Calculated properties

excess Be atom in non-crystalline TaB2, largest interstitial voids as initial sites, relaxed, arithmetic mean over sites / r²SCAN (remark: a learned potential made the glass) / on-site magnetic moment of beryllium in its relaxed configuration 0 μB / first-neighbour distance of the Be atom at its local energy minimum 1.91 angstrom